DFT results

Formula	Space group	Method	ρ [g cm⁻³]	Formation energy with respect to competing phases [meV atom⁻¹]	Atomization energy per atom [eV per atom]	N(EF) [per eV per atom]
tetragonal MnRhAl2	I4/mmm	r2SCAN+rVV10	6.49	56	4.88	0.39